First-principles data

1. ZnSr$_2$SiS$_5$ (P2$_1$/c): r2SCAN meta-GGA calculated energy band gap 3.40 eV
2. Co$_2$Mo$_2$Zr$_3$Si$_2$ (P2$_1$/m): r2SCAN meta-GGA density ρ 7.39 g/cm^3, energy above the convex hull of competing phases 148 meV per atom, crystal binding energy relative to isolated atoms 5.68 eV per atom, electronic density of states at the Fermi level N(E$_F$) 0.49 per eV per atom
3. Ni$_4$Ti$_3$P$_4$ (Pm): r2SCAN meta-GGA cell volume per atom 13.1 Å³ per atom
4. CoLiSi (Pnma): r2SCAN meta-GGA E$_f$ -0.21 eV per atom
5. tetragonal NdMn2Si2 (I4/mmm): r2SCAN meta-GGA (remark: 4f moments left out) net magnetic moment μ 0.00 μB per atom; vs measured: saturation moment per atom 1.03 μB (ThCr2Si2 type, powder, 4.2 K, at 20 kOe, Faraday method)
6. ScCa$_4$AsS$_4$ (P4/nmm): HSE06 hybrid DFT calculated minimum direct band gap 0.11 eV
7. Zn$_4$Ta$_2$N (P312): r2SCAN meta-GGA density ρ 11.15 g/cm^3, energy above the convex hull of competing phases 196 meV per atom, crystal binding energy relative to isolated atoms 4.07 eV per atom, electronic density of states at the Fermi level N(E$_F$) 0.31 per eV per atom
8. IrPtBr$_7$ (Cmmm): r²SCAN+rVV10 E$_f$ -0.05 eV per atom
9. VCuO$_2$ (R$\bar{3}$m): r2SCAN meta-GGA E$_f$ -1.86 eV per atom
10. NiBSb$_2$ (Cmmm): r²SCAN+rVV10 density ρ 7.06 g/cm^3, energy above the convex hull of competing phases 226 meV per atom, crystal binding energy relative to isolated atoms 4.13 eV per atom, electronic density of states at the Fermi level N(E$_F$) 0.37 per eV per atom
11. Bi2IrSe5 (P21/m): HSE06+D3 cell volume per atom 24.2 Å³ per atom
12. La$_2$Ca$_2$O$_5$ (P$\bar{1}$): r2SCAN meta-GGA calculated minimum direct band gap 3.89 eV
13. BiCoGaO4(O2) (Pnma): r²SCAN+U+rVV10 (remark: the magnetic order is undecided) maximum local moment m$_{max}$ 0.27 μB, spontaneous magnetization 0.11 T, energy of the lowest non-ferromagnetic order relative to the ferromagnetic state 0.0 meV per magnetic atom
14. Ti$_2$CrO$_6$ (P4$_2$/mnm): r²SCAN+U calculated energy band gap 0.32 eV
15. Ta5PtC4 (P63/mmc): DFT (PBEsol) net magnetic moment μ 0.00 μB per atom
16. Cu2MnFeO4 (P-1): r²SCAN+U density ρ 5.46 g/cm^3, energy above the convex hull of competing phases 10 meV per atom
17. In$_4$As$_2$Se$_3$ (P2$_1$): r²SCAN+rVV10 net magnetic moment μ 0.00 μB per atom
18. Si$_3$P$_2$H$_6$ (I2$_1$3): r2SCAN meta-GGA density ρ 1.04 g/cm^3, energy above the convex hull of competing phases 10 meV per atom, crystal binding energy relative to isolated atoms 3.23 eV per atom
19. β-CuSCN (P6$_3$mc): r2SCAN meta-GGA bulk elastic modulus 53 GPa
20. La3MoS6 (Pnnm): r²SCAN+rVV10 maximum local moment m$_{max}$ 1.95 μB, spontaneous magnetization 0.00 T, energy of the lowest non-ferromagnetic order relative to the ferromagnetic state -7 meV per magnetic atom
21. YGaO2 (P21/m): r2SCAN meta-GGA density ρ 5.13 g/cm^3, energy above the convex hull of competing phases 134 meV per atom, crystal binding energy relative to isolated atoms 5.90 eV per atom, electronic density of states at the Fermi level N(E$_F$) 0.08 per eV per atom
22. Ag3ScZrTe5 (Pnma): r²SCAN+rVV10 density ρ 6.97 g/cm^3, crystal binding energy relative to isolated atoms 3.89 eV per atom
23. HfMn$_2$Te$_4$ (P2/m): r²SCAN+rVV10 density ρ 7.03 g/cm^3, energy above the convex hull of competing phases 46 meV per atom, crystal binding energy relative to isolated atoms 4.07 eV per atom
24. Pt$_3$CaP$_2$F$_2$ (P$\bar{1}$), without spin polarization: r2SCAN meta-GGA calculated energy band gap 0.00 eV